Calculated properties

Crystal & Symmetry & Theory & Compression modulus [GPa] \\
\hline
Cs2KSbBr6 & Fm-3m & r2SCAN+rVV10 & 17 \\